C40 CrSi2, at 10 GPa / DFT (r2SCAN) / calculated smallest direct gap: 0.838 eV; vs measured: CrSi2 (P6222) at ambient pressure: smallest direct gap = 0.67 eV (optical absorption)
trigonal ordered Ti0.25Zr0.75S1.25Se0.75 [No. 156] / hybrid DFT (HSE06) / calculated smallest direct gap: 0.745 eV / hole mass (harmonic mean over directions): 0.275 m_e